Computed values

At the PBEsol on r2SCAN geometries level, a Ti vacancy (in the electrode's outer plane; nearest its centre are C at 2.1 Å, Al at 2.4 Å and Al at 2.6 Å) in a stack of Ti₃AlC(001)/m-HfO₂(001)/Ti₃AlC(001) stack (remark: atoms' shifts narrowly missed their lab check; one small model of the interface; atoms move off their sites; the stack's own moments are left out) shows a defect-induced C 1s BE shift in the initial-state approximation (one atom, 2.1 Å from the defect center) of -0.15 eV, a defect-induced Al 2p BE shift in the initial-state approximation (one atom, 2.4 Å from the defect center) of 0.31 eV, a defect-induced Al 2p BE shift in the initial-state approximation (one atom, 2.6 Å from the defect center) of 0.02 eV, a defect-induced O 1s BE shift in the initial-state approximation (one atom, 2.7 Å from the defect center) of 0.14 eV, a defect-induced Al 2p BE shift in the initial-state approximation (one atom, 2.7 Å from the defect center) of 0.53 eV and an initial-state ΔBE(Ti 2p) due to the defect (avg. of 3 atoms, 2.9 Å from defect center) of -0.05 eV.